DFT results

Compound & Case & Functional & Remark & Result \\
\hline
clean NiAl(110) surface & surface Al atom (bonded to 6 Ni and 4 Al, and to O of the adsorbate; 0.1 Å above the adsorbate-free surface's top heavy atom; one of 2 alike) beside intact adsorbed Cr(CO)6, at a coverage of 1.08/nm² & PBEsol ΔSCF on r²SCAN+rVV10 geometries & its lab check passed, but had no case like this; its calibration, in a metal, may not carry over; at best metastable, as a reacted form is lower & Al 2p3/2 core-electron binding energy (CEBE) from EF on a scale anchored to one measured line 73.01 eV \\
SiO2(101) (α-cristobalite, single SiOH: 4.9 nm⁻²) & Al atom (in CH3AlCl; bonded to C and Cl, and to 2 O of the surface) of the adsorbed product of the step O-H* + AlMe2Cl → O-AlMeCl* + CH4, at a coverage of 0.61/nm² & HSE06 ΔSCF on r²SCAN+rVV10 geometries & its lab check passed, but had no case like this; its calibration, in a metal, may not carry over; the product may have lower forms & Al 2p3/2 core ionization energy (relative to the vacuum level of the surface with no adsorbate, calibrated using one experimental peak) 80.00 eV \\
Al2O3(0001) (α phase, clean surface) & surface Al atom (bonded to 3 O, and to C of the adsorbate; 0.6 Å above the adsorbate-free surface's top heavy atom) beside reacted AlHMe2 (split into CH3Al (on O), H (on Al) and CH3 (on Al)), at a coverage of 0.73/nm² & HSE06 ΔSCF on r²SCAN+rVV10 geometries & its lab check passed, but had no case like this; its calibration, in a metal, may not carry over; other products may be lower & Al 2p3/2 core ionization energy (relative to the vacuum level of the surface with no adsorbate, calibrated using one experimental peak) 77.48 eV \\
uncovered (111) face of aluminum & surface Al atom (bonded to 9 Al, and to Ga of the adsorbate; 0.1 Å above the adsorbate-free surface's top heavy atom; one of 2 alike) beside reacted GaMe3 (split into C2H6Ga (on Al) and CH3 (on Al)), at a coverage of 0.91/nm² & RPBE ΔSCF on r²SCAN+rVV10 geometries & its lab check passed, but had no case like this; other products may be lower & Al 2p3/2 core-electron binding energy (CEBE) from EF on a scale anchored to one measured line 72.53 eV; ΔBE(Al 2p3/2) vs. the substrate peak -0.11 eV \\
bare (001) surface of C54-TiSi2 & Al atom (bonded to 2 C and Cl, and to Si and Ti of the surface) of intact adsorbed AlMe2Cl, at a coverage of 0.64/nm² & PBEsol ΔSCF on r²SCAN+rVV10 geometries & its lab check passed, but had no case like this; the thin slab distorts; the surface is metastable, as it has a lower form; its calibration, in a metal, may not carry over; at best metastable, as a reacted form is lower & Al 2p3/2 core-electron binding energy (CEBE) from EF on a scale anchored to one measured line 73.31 eV \\
clean AlN(10-10) surface & surface Al atom (bonded to 3 N, and to N of the adsorbate; 0.1 Å above the adsorbate-free surface's top heavy atom) beside intact adsorbed SiMe3(NMe2), at a coverage of 1.08/nm² & r²SCAN ΔSCF on r²SCAN+rVV10 geometries & its lab check passed, but had no case like this; its calibration, in a metal, may not carry over; at best metastable, as a reacted form is lower & Al 2p3/2 core ionization energy (relative to the vacuum level of the surface with no adsorbate, calibrated using one experimental peak) 77.94 eV \\
bare RuAl(110) & surface Al atom (bonded to 6 Ru and 4 Al, and to N of the adsorbate; level with the adsorbate-free surface's top heavy atom) beside intact adsorbed pyrrole, coverage 1.00 per nm² & PBEsol ΔSCF on r²SCAN+rVV10 geometries & its lab check passed, but had no case like this; its calibration, in a metal, may not carry over & Al 2p3/2 core-electron binding energy (CEBE) from EF on a scale anchored to one measured line 72.28 eV \\